First-principles data

[LDA] Ge- and Ce-codoped o-ZrO₂ (Pca2₁), Ge at 6.25% and Ce at 6.25% of the cation sublattice, fully relaxed (zero stress), one Zr₂₈Ge₂Ce₂O₆₄ SQS realization, single ferroelectric domain, Voigt axes 1 ∥ long lattice vector and 3 ∥ P counted from fluorite (remark: not checked against measurements): elastic constant C11 = 329 GPa, elastic constant C22 = 371 GPa, elastic constant C33 = 372 GPa, elastic constant C23 = 134 GPa, elastic constant C13 = 131 GPa, elastic constant C12 = 142 GPa
[r2SCAN+rVV10] Ga- and P-codoped o-Hf₀.₅Zr₀.₅O₂ (Pca2₁), Ga at 3.12% and P at 3.12% of the cation sublattice, fully relaxed (zero stress), one Hf₁₅Zr₁₅GaPO₆₄ SQS realization, single ferroelectric domain, Voigt axes 1 ∥ long lattice vector and 3 ∥ P counted from fluorite (remark: not checked against measurements): elastic constant C11 = 327 GPa, elastic constant C22 = 364 GPa, elastic constant C33 = 369 GPa, elastic constant C23 = 130 GPa, elastic constant C13 = 107 GPa, elastic constant C12 = 126 GPa
[PBEsol] polar orthorhombic Hf₀.₅Zr₀.₅O₂ whose cation sites are 6.25% La and 6.25% Y, with 3.12% of the O sites vacant to compensate, fully relaxed (zero stress), one Hf₁₄Zr₁₄La₂Y₂O₆₂ SQS realization, single ferroelectric domain, Voigt axes 1 ∥ long lattice vector and 3 ∥ P counted from fluorite (remark: not checked against measurements): elastic constant C11 = 320 GPa, elastic constant C22 = 355 GPa, elastic constant C33 = 360 GPa, elastic constant C23 = 130 GPa, elastic constant C13 = 118 GPa, elastic constant C12 = 135 GPa
[LDA] wurtzite GaN alloyed with Be and Ge at 25% and 25% of the cation sites, respectively, zero stress, single Ga₂₄Be₁₂Ge₁₂N₄₈ SQS, monodomain state (remark: not checked against measurements): elastic constant C11 = 375 GPa, elastic constant C12 = 125 GPa, elastic constant C13 = 92 GPa, elastic constant C33 = 417 GPa, elastic constant C44 = 105 GPa
[HSE06] Sc- and W-codoped o-ZrO₂ (Pca2₁), Sc at 12.5% and W at 6.25% of the cation sublattice, fully relaxed (zero stress), one Zr₂₆Sc₄W₂O₆₄ SQS realization, single ferroelectric domain, Voigt axes 1 ∥ long lattice vector and 3 ∥ P counted from fluorite (remark: not checked against measurements): elastic constant C11 = 272 GPa, elastic constant C22 = 364 GPa, elastic constant C33 = 370 GPa, elastic constant C23 = 113 GPa, elastic constant C13 = 66 GPa, elastic constant C12 = 96 GPa
[HSE06] wurtzite GaN with As on 4.17% of the anion sites, stress-free, Ga48N46As2 cell, single domain (remark: not checked against measurements): elastic constant C11 = 347 GPa, elastic constant C12 = 127 GPa, elastic constant C13 = 92 GPa, elastic constant C33 = 383 GPa, elastic constant C44 = 95 GPa
[LDA] wurtzite Zn₀.₆₇Mg₀.₃₃O:Ge with 4.17% cation-site substitution and 4.17% of cation sites vacant for charge compensation, zero stress, single Zn₂₈Mg₁₆Ge₂O₄₈ SQS, monodomain state (remark: not checked against measurements): elastic constant C11 = 189 GPa, elastic constant C12 = 111 GPa, elastic constant C13 = 94 GPa, elastic constant C33 = 157 GPa, elastic constant C44 = 40 GPa